LaCu8Zn4 [I4/mmm]; r²SCAN; permittivity at 633 nm (ε1) -15; permittivity at 633 nm (ε2) 13
ordered LiI0.75Br0.25 [Pmn21]; HSE; computed band gap 5.5 eV
FePd6 [C2/m]; r²SCAN (remark: metallic, and in good metals electrons carry most of the heat); bulk over shear modulus 3.03; longitudinal sound speed 4.87 km/s; transverse sound speed 2.33 km/s; mean sound speed 2.62 km/s; Debye temperature 319 K; minimum lattice thermal conductivity 0.89 W/(m K)
Sc2Ir12B7 [P-6]; r²SCAN; elastic constant (C11) 380 GPa; elastic constant (C12) 328 GPa; elastic constant (C13) 212 GPa; elastic constant (C33) 360 GPa; elastic constant (C44) 145 GPa
cubic perovskite RbCoF3; r2SCAN+U; field gradient Vzz (Rb) 0.21 ×10²¹ V/m²; field gradient's asymmetry (Rb) 0.00; quadrupole coupling size (Rb) 0.674 MHz; highest NQR line (Rb) 0.337 MHz; field gradient Vzz (Co) 9.28 ×10²¹ V/m²; field gradient's asymmetry (Co) 0.00
Bi2SbTe3 [P-3m1]; HSE; computed band gap 0.0 eV
Ca3Te2Se [Immm]; r2SCAN+rVV10; computed least direct gap with spin-orbit coupling 2.37 eV
Fe4RhAl5 [Pmmm]; r²SCAN; log moment slope with log volume 1.52; hydrostatic bulk modulus 140 GPa
Cs2SrI4 [C2/m]; r2SCAN+rVV10; electron mass (along b) 0.35 m_e; electron mass (at 13° from a) 0.59 m_e; electron mass (at 13° from the normal to the ab plane) 1.8 m_e
Na2Sr3CeO6 [C2/m]; r²SCAN; mean Bader charge (Na) 0.86 e; mean Bader charge (Sr) 1.53 e; mean Bader charge (Ce) 2.26 e; mean Bader charge (O) -1.43 e
Mn2(PO4)F [C2/c]; r2SCAN+U; elastic constant (C46) 3.5 GPa
B2 LuPd; r²SCAN; absorption of a small sphere in water (400 to 700 nm) 39 μm²/μm³; absorption of a small sphere in water (700 to 1350 nm) 4.8 μm²/μm³
Zr2AuGa [P4/mmm]; r²SCAN; mean Bader basin volume (Zr) 15.7 Å³; mean Bader basin volume (Au) 25.3 Å³; mean Bader basin volume (Ga) 19.8 Å³
pyrochlore Bi2Sn2O7 [Fd-3m], 119Sn Mössbauer spectrum; r²SCAN; isomer shift against CaSnO3 or SnO2 (Sn) 0.12 mm/s; quadrupole splitting (Sn) -0.51 mm/s; field gradient Vzz (Sn) 6.17 ×10²¹ V/m²; field gradient's asymmetry (Sn) 0.00
Rb2PbSnSb2 [P3m1]; r2SCAN+rVV10; nearest neighbours (Sn–Sb) 2.94 Å; nearest neighbours (Pb–Sb) 2.97 Å; nearest neighbours (Rb–Sb) 3.61 Å
Cu2MgV2O8 [C2/m]; r2SCAN+U; Curie Weiss temperature 9.5 K